r²SCAN+rVV10 gives the band of the Si-Si stretch of SiH3 bonded to Si (mixed with the motion of the slab's own bonds; Si-Si stretch of SiH2 bonded to two Si; one mode per cell) at the reacting site after the step Si2H6(g) → Si2H5* + H* (at two bonded surface atoms (bare Si and bare Si)) on otherwise H-covered Si(110) (1.3 nm² cell) (remark: not checked against measurements; this method's intensities are noisy on Si and Ge, and weak ones by twofold or more; the product may have lower forms; less sure, as it couples to atoms that were held) an IR intensity per cell from the dynamic dipole normal to the surface of 0.1 km/mol.